Calculated properties

Formula  Case  Theory  Remark  Result
amorphous oxide of Ga and Zn in the atomic ratio 1:1  Ga atom (bonded to 5 O; to 4 O without the defect; 3.92 Å from the defect) at an O vacancy (charge +2; the missing O was bonded to 2 Ga and 2 Zn; nearest metals Ga at 1.9 Å, Zn at 2.2 Å, Zn at 2.3 Å, Ga at 3.3 Å and Zn at 3.6 Å)  r²SCAN  such values missed their lab check; a learned potential made the glass; includes a lasting rearrangement of the glass  quadrupole coupling C_Q of ⁷¹Ga 18.4 MHz; field-gradient asymmetry η 0.63
interstitial oxygen just below the Si/Ti-terminated (0001) surface of Ti5Si3  2.1 oxygen atoms per nm², in the most stable of the sites lying up to 2.15 Å under the surface  rev-vdW-DF2  this method missed its lab check on pure metals  absorption energy (O taken from gaseous H2O minus H2, negative if exothermic) -3.58 eV; energy relative to O on the surface -0.38 eV
tungsten at the coincidence-lattice interface of copper (111) with the nitrogen-terminated (111) face of TiN  1 solute per 0.66 nm², 4:3 surface unit cell match, twist angle 30°, TiN strain -2.4% and -2.4%  GGA-PBEsol  the same calculation in r2SCAN missed its lab check; an idealized interface, with no sites tried inside the TiN; the two sides sheared, so it depends on the coverage  Rice-Wang change in the work of separation per solute atom (negative if embrittling) (solute on the TiN fracture surface) -1.09 eV
isolated Mo adatom on Rh(111) covered with 0.25 ML of N  -  GGA-PBEsol  the same calculation in r2SCAN+rVV10 missed its lab check on metal adatoms; the added element's arrangement is assumed  adsorption energy from the free atom (negative if bound) -6.990 eV
step HCOOH* → HCO* + OH* on the (110) surface of molybdenum precovered with 2.3 (EtCp) per nm²  simulation cell of 1.75 nm² in the surface plane  harmonic transition-state theory on RPBE//rev-vdW-DF2  any barrier to entering the layer is left out  log10 of the reaction probability per collision from the gas (300 °C, if the layer doesn't block it) -9.5
interfacial S in the Ru(0001)/N-TiN(111) coincidence interface (N-terminated TiN)  1 solute per 1.01 nm², 16:13 surface unit cell match, twist angle 13.9°, TiN strain 0.3% and 0.3%  RPBE  the same calculation in r2SCAN missed its lab check; an idealized interface, with no sites tried inside the TiN  Rice-Wang change in the work of separation per solute atom (negative if embrittling) (solute on the TiN fracture surface) 0.28 eV
reaction SiH3CH3* → CH3* + SiH3* on Si-terminated tetragonal WSi2(112) precovered with 4.8 CH3 per nm²  simulation cell of 1.24 nm² in the surface plane  rev-vdW-DF2  not checked against measurements  reaction energy (each species adsorbed separately) 0.77 eV
germanium  chromium interstitial defect (Cr_{i}), defect conc. 1E20/cm3, q = +1, 5 unpaired e⁻, excl. free-carrier scattering  HSE06 (partly with r2SCAN force constants) + T-matrix and Boltzmann transport  the same calculation in r2SCAN missed its lab check on dopants that give free carriers; leaves out scattering by the defect's spin or reorientation  lattice thermal conductivity at 300 K (with only the defect's force-constant change, as if it had no mass) 53.6 W/(m K)